r2SCAN+D3(BJ) predicts that GaBN2 [P-4m2] (remark: doubtful: the cell and its end members may not have kept one structure) has a mixing enthalpy with respect to F-43m GaN and F-43m BN of 368.4 meV per atom.